trigonal In3Ga5Se5S3 (P3m1) | rVV10 | formation energy: -0.6 eV/atom